DFT results

DFT (LDA) gives monoclinic Hf1 N8 Ti1 Zr6 in P2/m (+3% [010] uniaxial strain) a density of states N(E) averaged over approximately EF ± 0.4 eV of 0.350 states/eV per atom.
DFT (r2SCAN) gives hexagonal Ge3 Hf5 in P6₃/mcm (-0.5% (10-10) biaxial strain) a density of states N(E) averaged over approximately EF ± 0.4 eV of 0.444 states/eV per atom, a ΔE vs. the undeformed cell of 0.918 meV atom⁻¹ and a mean in-plane normal stress in the tension-positive convention of -1.458 GPa.
SCAN predicts that orthorhombic Ge2 Ti1 Zr1 in Pmma (-2% (001) biaxial strain) has a density of states N(E) averaged over approximately EF ± 0.4 eV of 0.421 states/eV per atom.
SCAN gives hexagonal Ga6 Ir6 Mg1 in P6/mmm a density of states N(E) averaged over approximately EF ± 0.4 eV of 0.621 states/eV per atom.
DFT (r2SCAN) gives monoclinic C1 Hf3 N2 in C2/m a density of states N(E) averaged over approximately EF ± 0.4 eV of 0.243 states/eV per atom.
DFT (PBE) predicts that Nb2CN in Cmmm (P4/mmm order) has a density of states N(E) averaged over approximately EF ± 0.4 eV of 0.419 states/eV per atom.
revTPSS predicts that Nb2Re2Se7Te in Pm (+3% biaxial strain in the (001) plane) has a density of states N(E) averaged over approximately EF ± 0.4 eV of 0.582 states/eV per atom.
r²SCAN+rVV10 predicts that orthorhombic Mo1 Se8 Ta1 Ti2 in Pmm2 (+2.4% (010) biaxial strain) has a density of states N(E) averaged over approximately EF ± 0.4 eV of 0.500 states/eV per atom.